DFT results

Q: What does rev-vdW-DF2//r2SCAN+rVV10 give for the reaction [C2H3O2]* + Hf(NEtMe)4 → NEtMe* + [C2H3O2]Hf(NEtMe)3 (Hf(NEtMe)4 = tetrakis(ethylmethylamido)hafnium) at a full inhibitor layer of acetic acid (bound by AcOH + OH* → C2H3O2* + H2O; 3.4 per nm²), less one molecule per cell, on amorphous SiO2 with 4.1 OH per nm² (1.45 nm² cell) (remark: not checked against measurements; one patch of a glass that a learned potential made; the slab has a lower form)?
A: The adsorbed-product state energy with respect to the isolated reactants is -1.38 eV and the ΔE, separated reactants → separated products is -0.72 eV.

Task: estimate the r2SCAN ΔSCF on r2SCAN+rVV10 geometries result for an O atom (bonded to C and Ti; accepting an H bond from O; one of 3 alike) of intact adsorbed Ti(OMe)4 on a-Al2O3 with OH coverage of 7.2 nm⁻² (adsorbate coverage of 0.90 per nm²) (remark: not checked against measurements; one small patch, and a learned potential made the glass; the surface is metastable, as it has a lower form).
Answer: core-level O 1s binding-energy shift (relative to O bonded to C and Ti in gaseous Ti(OMe)4) 0.20 eV, initial-state part of the O 1s shift (relative to O bonded to C and Ti in gaseous Ti(OMe)4) 1.09 eV and final-state (screening) part of the O 1s shift (relative to O bonded to C and Ti in gaseous Ti(OMe)4) -0.89 eV

Task: estimate the r2SCAN+rVV10//rev-vdW-DF2 result for the reaction Rh(acac)(cod)(g) → Rh(s) + 29/4 C(s) + CO2(g) + 19/4 CH4(g) (acac: acetylacetonate, cod: 1,5-cyclooctadiene) (remark: this method missed its lab check, putting depositions too far uphill).
Answer: reaction energy without zero-point or thermal corrections -4.42 eV, Gibbs free energy change at 200 °C for gaseous reactants and products each at 1 bar -7.87 eV, Gibbs free energy change at 300 °C for gaseous reactants and products each at 1 bar -8.51 eV and Gibbs free energy change at 400 °C for gaseous reactants and products each at 1 bar -9.14 eV

Q: What does r²SCAN give for InGaZnO4 (R3m) with Si on 4% of the In sites (4.9×10²⁰ cm⁻³) (crystal with Ga and Zn in separate layers, periodic array of neutral dopants, at the undoped r2SCAN lattice, no spin-orbit coupling) (remark: not checked against measurements)?
A: The EF − EC (undoped host with the same number of electrons in jellium) is 0.789 eV.

Task: estimate the BEEF-vdW on rev-vdW-DF2 geometries result for an ordered monolayer of the phosphonic acid C6H2F5O3P (R-PO(OH)2 → RPO3H* + ½ H2, R = pentafluorophenyl) on clean Cu(111) (remark: not checked against measurements; a small difference, which magnifies errors).
Answer: reaction energy per additional molecule as coverage goes from 2.60 to 3.04 nm⁻² (negative if favourable) -2.5 eV and reaction energy per additional molecule as coverage goes from 3.04 to 3.64 nm⁻² (negative if favourable) -1.1 eV

Task: estimate the RPBE//r2SCAN+rVV10 result for the reaction aniline → C6H7N* (in which its C bonds to the surface's O) on Ru(0001)-(2×2)-O (0.25 ML, hcp sites) (1.01 nm² of surface per supercell) (remark: not checked against measurements).
Answer: reaction energy to the adsorbed products relative to the separated reactants (annealed surface) 0.62 eV

Task: estimate the r²SCAN result for a Zn atom (bonded to 4 O; 3.84 Å from the defect) at an O vacancy holding one H (charge +1; as H on metal; the missing O was bonded to 1 In and 2 Zn; nearest metals Zn at 1.9 Å, In at 2.0 Å, Zn at 2.0 Å, In at 3.2 Å and Zn at 3.3 Å) in a-InZnO (In:Zn = 1:2) (remark: not checked against measurements; a learned potential made the glass; without the cell's charged background, about 0.2 eV higher per unit of positive charge; with the core hole its sign may differ).
Answer: Zn 1s BE shift (initial state only) vs. mean Zn BE of the defect-free film 0.26 eV and change in the atom's initial-state Zn 1s binding energy on introducing the defect 0.05 eV

Q: What does r2SCAN+rVV10 give for a surface Ir atom (bonded to H and 9 Ir, and to S of the adsorbate; 0.1 Å above the adsorbate-free surface's top heavy atom; one of 2 alike) beside reacted H2S (split into S (on Ir) and 2 × H (on Ir)) on clean Ir(111) (adsorbate coverage of 0.98 per nm²) (remark: other products may be lower)?
A: The bond length d(Ir-H) is 1.84 Å, the smallest bonded Ir–Ir distance is 2.72 Å, the length of the longest iridium–iridium bond is 2.77 Å and the surface–adsorbate Ir–S bond length is 2.29 Å.